## Y3GaBr3 (Pm-3m)
DFT (PBEsol) results
intrinsic resistivity at 300 K: 29.9 micro-ohm cm

## Mg7Bi (P-6m2)
r2SCAN meta-GGA results
intrinsic resistivity at 300 K: 20.9 micro-ohm cm

## Hf2TcIr (Fm-3m)
DFT (PBEsol) results
intrinsic resistivity at 300 K: 6.8 micro-ohm cm

## La2Ni2I (Ama2)
r2SCAN meta-GGA results
intrinsic resistivity at 300 K: 154.7 micro-ohm cm

## Au5Cd (P-62m)
DFT (PBEsol) results
intrinsic resistivity at 300 K: 4.5 micro-ohm cm

## Ru2GaAl2 (I4mm)
r2SCAN meta-GGA results
intrinsic resistivity at 300 K: 10.8 micro-ohm cm

## ScAu4 (I4/m)
DFT (PBEsol) results
intrinsic resistivity at 300 K: 9.7 micro-ohm cm

## SrCu2Ga (R-3m)
r2SCAN meta-GGA results
intrinsic resistivity at 300 K: 14.3 micro-ohm cm

## TiWRe2 (Fm-3m)
r2SCAN meta-GGA results
intrinsic resistivity at 300 K: 10.3 micro-ohm cm

## Sc2Ti2ON3 (R-3m)
DFT (PBEsol) results
intrinsic resistivity at 300 K: 21.8 micro-ohm cm

## NiPtInSb (P3m1)
r2SCAN meta-GGA results
intrinsic resistivity at 300 K: 8.3 micro-ohm cm

## CoNiBe2 (Fm-3m)
DFT (PBEsol) results
intrinsic resistivity at 300 K: 3.7 micro-ohm cm

## Th2InH4 (I4/mcm)
r2SCAN meta-GGA results
intrinsic resistivity at 300 K: 29.6 micro-ohm cm

## RbHg3 (P63/mmc)
r2SCAN meta-GGA results
intrinsic resistivity at 300 K: 60.9 micro-ohm cm

## CaPt2B (P6222)
r2SCAN meta-GGA results
intrinsic resistivity at 300 K: 56.5 micro-ohm cm

## Ni2CuBe2Si (P-3m1)
DFT (PBEsol) results
intrinsic resistivity at 300 K: 8.8 micro-ohm cm